{"compound": "orthorhombic Zn₃HgSe₄", "space_group": "#38", "method": "r2SCANh", "remark": "doubtful: it includes the strain energy of another functional's geometry", "energy of mixing from HgSe and ZnSe in the P42/mnm structure [meV/atom]": 20.36}